DFT results

Compound  Space group  Case  Functional  Remark  Result
Au  Fm-3m  Y substituting for Au, 1 in 27  DFT-LDA  -  density of states within about 0.4 eV of the Fermi energy 0.333 states/eV per atom
monoclinic Y₂PdIn₈  P2/m  -  r²SCAN  -  lattice parameter a 6.613 Å; length of lattice vector b 12.04 Å; c-axis length 10.38 Å
Ca3Au2Zn2Sb4  P-3m1  neutral Sb-on-Zn antisite, 44-atom cell, from the pure elements  HSE  doubtful: it includes the strain energy of another functional's geometry  energy of formation 1.87 eV
tetragonal nickel monoaluminide  I4₁/amd  neutral interstitial oxygen, Ni-rich case, periodic cell with 36 atoms  GGA-PBEsol  -  energy of formation -0.60 eV
orthorhombic Ca₂AlSi  Amm2  -  PET-OMat-S (machine-learned potential)  without LO-TO splitting  highest phonon wavenumber at q = 0 (without LO–TO splitting) 342 cm^-1
hexagonal HfZr₂  P6/mmm  neutral zirconium-on-hafnium antisite, Zr-rich case, periodic cell with 36 atoms  optB88-vdW  -  energy of formation 0.00 eV
tetragonal titanium trialuminide  I4/mmm  titanium-site bismuth (site 2 of 2), 12.5% Bi-doped  GGA-PBEsol  -  density of states within about 0.4 eV of the Fermi energy 0.393 states/eV per atom
tetragonal Y₄ScAs₅  I4/m  (100) face, film thickness 9.0 Å  GGA-PBEsol  -  specific surface energy 1.07 J m-2
tetragonal MnCoPt₆  P4/mmm  -  r2SCAN+rVV10  not the ground state  density of states within about 0.4 eV of the Fermi energy 0.762 states/eV per atom; electron spin polarization in an energy window around E_F -3.79 %; largest atomic spin magnetic moment 4.140 Bohr magnetons
tetragonal WTiO₄  I4̄m2  oxygen-site nitrogen (next to 2 Ti and 1 W), 12.5% N-doped  r²SCAN  -  avg. dopant–NN distance (3 neighbors) 1.908 Å
Sr₂SeBr₂  -  bromine-site tellurium in a sheet, sublattice concentration 1/14  TASK  -  net spin magnetisation per cell 1 Bohr magnetons
monoclinic Ti₄CO₅  C2/m  -  DFT-LDA  -  ΔH_f -2.84 eV per atom
rhombohedral SnSb₂Te₄  R3̄m  antimony-site silver, sublattice concentration 1/8  PET-OMAD-S (machine-learned potential)  doubtful: it includes the strain energy of another functional's geometry  substitution energy E_sub 0.29 eV
TiAlBr5Cl  P1  -  GGA-PBEsol  -  magnetic moment per atom 0.12 Bohr magnetons per atom
monoclinic Y₄SiPTe₂  P2/m  neutral interstitial carbon, 32-atom supercell  DFT-LDA  -  density of states within about 0.4 eV of the Fermi energy 0.307 states/eV per atom
hexagonal ScCo₆Ge₄Si₂  P6/mmm  (101̄1) face, film thickness 7.4 Å  PET-OMat-S (machine-learned potential)  -  specific surface energy 1.62 J m-2